Calculated properties

| crystal | system | theory | remark | result |
|---|---|---|---|---|
| amorphous InGaZnO4 with 6.9 OH/nm² | band of the rock of CH3 bonded to C (mixed with the twist of CH2 bonded to C and Zn; the higher in wavenumber of 2 such; one mode per cell) at the reacting site before the step O-H* + O-ZnEt* → (O)2Zn* + C2H6 (earlier: ZnEt2 binds at O-H and loses Et as C2H6), cell area 1.2 nm² | r²SCAN+rVV10 | not checked against measurements; one small patch, and a learned potential made the glass | I_IR per cell (E ⊥ surface) 0.0 km/mol |
| SiO2(101) (α-cristobalite, 4.9 single silanols/nm²) | band of the symmetric Mo-Cl stretch of Cl bonded to Mo (one mode per cell) at the reacting site after the step O-H* + MoCl5 → O-MoCl4* + HCl, cell area 1.6 nm² | r²SCAN+rVV10 | not checked against measurements; the product may have lower forms; less sure, as it couples to atoms that were held | I_IR per cell (E ⊥ surface) 15 km/mol |
| clean Si(001)-2×1, with its top two layers of Ge | band of the wag of AsH2 bonded to Ge (one mode per cell) at the reacting site after the step AsH3(g) → AsH2* + H* (at the two atoms of one dimer (bare Ge and bare Ge)), cell area 2.4 nm² | r²SCAN+rVV10 | not checked against measurements; the product may have lower forms | I_IR per cell (E ⊥ surface) 3.1 km/mol |
| Si0.5Ge0.5(100) with OH at each dimer's Si site and H at its Ge site, arranged on alternate sides of the dimer row | band of the bend of GeH bonded to Ge and two Si (the lower in wavenumber of 2 such; one mode per cell) at the reacting site after the step O-H* + MoO2Cl2 → O-MoO2Cl* + HCl, cell area 1.2 nm² | r²SCAN+rVV10 | not checked against measurements; one random arrangement of the alloy; the product may have lower forms | I_IR per cell (E ⊥ surface) 0.0 km/mol |
| hydroxylated α-Al2O3(0001), with 15.3 bridging OH per nm² | band of the C-C stretch of CH3 bonded to C (mixed with the C-C stretch of CH2 bonded to C and Si; one mode per cell) at the reacting site after the step O-H* + Si(nPr)Cl3 → O-Si(nPr)Cl2* + HCl, 1.4 nm² cell | rev-vdW-DF2 | not checked against measurements; the product may have lower forms | I_IR per cell (E ⊥ surface) 0.3 km/mol |
| NH2/NH-terminated β-Si3N4(10-10) (4.5 NH2 nm⁻², 4.5 NH nm⁻²) | band of the symmetric N-H stretch of NH2 bonded to Si (one mode per cell) at the reacting site after the step N-H* + Hf(NMe2)4 → N-Hf(NMe2)3* + HNMe2, cell area 1.3 nm² | r²SCAN+rVV10 | not checked against measurements; the product may have lower forms | I_IR per cell (E ⊥ surface) 3.7 km/mol |
| hydroxylated monoclinic HfO2(-111), with 2.3 terminal OH and 2.3 bridging OH per nm² | band of the Hf-O stretch of OH bonded to two Hf (mixed with the bend of OH bonded to two Hf; the higher in wavenumber of 2 such; one mode per cell) at the reacting site before the step O-H* + O-HfCl3* → (O)2HfCl2* + HCl (earlier: HfCl4 binds at O-H and loses Cl as HCl), 1.3 nm² cell | DFT (PBEsol) | not checked against measurements; less sure, as it couples to atoms that were held | I_IR per cell (E ⊥ surface) 0.4 km/mol |
| clean Ir(111) surface | band of the Ir-C stretch of CH2 bonded to C and Ir (mixed with the skeletal bend at CH2 bonded to two C; one mode per cell) at the reacting site after the step Ru(EtCp)2 → C14H17Ru* + H* (Ru(EtCp)2 dissociates at a C-H bond of an ethyl's CH3), cell area 1.0 nm² | DFT (PBEsol) | not checked against measurements; the product may have lower forms | I_IR per cell (E ⊥ surface) 0.0 km/mol |
| Ru(0001), with a quarter layer of O in hcp hollows (2×2) | band of the antisymmetric deformation of CH3 bonded to N (mixed with the antisymmetric deformation of CH3 bonded to Si; the 2nd highest in wavenumber of 3 such; 2 modes per cell) at the reacting site after the step SiMe3(NMe2) → SiMe3* + NMe2*, 1.0 nm² cell | rev-vdW-DF2 | not checked against measurements; the product may have lower forms | I_IR per cell (E ⊥ surface) 1.2 km/mol |
| (10-10) face of AlN whose topmost Al atoms each carry one NH2 and whose topmost N atoms each carry one H | band of the Al-N stretch of NH bonded to Al and Hf (mixed with the bend of NH bonded to Al and Hf; twist of NH2 bonded to Al and Hf; one mode per cell) at the reacting site before the step N-H* + N-Hf(NH2)3* → (N)2Hf(NH2)2* + NH3 (earlier: HfCl4 binds at N-H and loses Cl as HCl, then NH3 replaces the grafted group's Cl with NH2, releasing HCl (three times)), cell area 0.9 nm² | DFT (PBEsol) | not checked against measurements; another conformer than in r2SCAN+rVV10 | I_IR per cell (E ⊥ surface) 110 km/mol |
| clean Mo(110) surface | band of the umbrella of CH3 bonded to In and Mo (one mode per cell) at the reacting site after the step InMe3 → InMe2* + Me*, cell area 1.1 nm² | r²SCAN+rVV10 | not checked against measurements; the product may have lower forms | I_IR per cell (E ⊥ surface) 0.1 km/mol |
| bare buckled-dimer Ge(100)-p(2×2) surface | band of the antisymmetric C-H stretch of CH2 bonded to C and N (the lower in wavenumber of 2 such; one mode per cell) at the reacting site after the step Hf(NEtMe)4 → Hf(NEtMe)3* + NEtMe*, cell area 1.3 nm² | rev-vdW-DF2 | not checked against measurements; the product may have lower forms | I_IR per cell (E ⊥ surface) 33 km/mol |
| H2S-covered zinc-blende ZnS(110) (one molecule per topmost Zn, degree of dissociation into SH and H equal to 1/3) | band of the S-H stretch of weakly hydrogen-bonded SH2 bonded to Zn (the highest in wavenumber of 3 such; one mode per cell) at the reacting site before the step S-H* + SiMe3(NMe2) → S-SiMe3* + HNMe2, cell area 1.2 nm² | DFT (PBEsol) | not checked against measurements; rough, from few k-points | IR intensity per cell summed over both in-plane directions 820 km/mol |
| clean Cu(111) surface | band of the N-H stretch of NH bonded to C and two Cu (one mode per cell) at the reacting site after the step aniline → NHPh* + H* (aniline dissociates at a bond to H), cell area 0.9 nm² | DFT (PBEsol) | not checked against measurements; the product may have lower forms | I_IR per cell (E ⊥ surface) 0.8 km/mol |
| clean Si0.75Ge0.25(001)-2×1 | band of the rock of SiH2 bonded to two Si (mixed with the motion of the slab's own bonds; torsion of SiH2 bonded to Si; the lower in wavenumber of 2 such; one mode per cell) at the reacting site after the step Si2H6(g) → Si2H5* + H* (at the two atoms of one dimer (bare Si and bare Si)), 2.4 nm² cell | r²SCAN+rVV10 | not checked against measurements; the product may have lower forms; less sure, as it couples to atoms that were held | I_IR per cell (E ⊥ surface) 0.5 km/mol |
| pristine MgO(100) | band of the antisymmetric deformation of CH3 bonded to N (mixed with the antisymmetric deformation of CH3 bonded to Si; 4 modes per cell) at the reacting site after the step SiMe3(NMe2) → SiMe3* + NMe2*, cell area 1.4 nm² | r²SCAN+rVV10 | not checked against measurements; the product may have lower forms | I_IR per cell (E ⊥ surface) 3.5 km/mol |